DFT results

At the DFT (PBEsol) level, intermetallic MoAlCu4 (No. 5) shows an average nearest-neighbor distance around Al (CN = 12) of 2.618 Å and an average nearest-neighbor distance around Cu (CN = 12) of 2.618 Å.